DFT results

## w-AlN, Y_Al-v_Al, net spin 3 μB at charge 0 and 2 μB at charge -1
DD-r2SCAN results
remark: the spin is unsure
transition level ε(0/-1) measured from the VBM: 2.26 eV
transition level ε(0/-1) measured down from the CBM: 4.39 eV

## shandite-type Pb2Rh3S2, r2SCAN structure
r2SCAN + Boltzmann transport with a constant mean free path results
remark: this method missed its lab check
Hall carrier density at 295 K from the absolute value of the average Hall coefficient: 1.17 ×10²² cm⁻³
Hall mobility at 295 K divided by the mean free path in nm: 2.39 cm²/Vs

## amorphous indium gallium zinc oxide with an atomic ratio of In:Ga:Zn = 2:2:1, In atom (bonded to 5 O; 3.20 Å from the defect) at interstitial H (charge -1; as a hydroxyl; nearest metals Ga at 2.4 Å, In at 2.6 Å, In at 2.7 Å, In at 3.2 Å and In at 3.2 Å)
LAK on r2SCAN geometries results
remark: such values missed their lab check, which had only other elements; a learned potential made the glass; metals trap two of the electrons, and in HSE06 such forms are almost never as stable as charge +1; includes a lasting rearrangement of the glass
quadrupole coupling constant C_Q of ¹¹⁵In: 294 MHz

## gaseous GeMe2(SiH3)⁻, singlet, anion of: dimethyl(silyl)germanium
ωB97X-D3(BJ) results
Hirshfeld atomic charge of Ge: -0.19 e
Hirshfeld group charge of each methyl ligand: -0.25 e
total charge of the silyl moiety in the Hirshfeld scheme: -0.32 e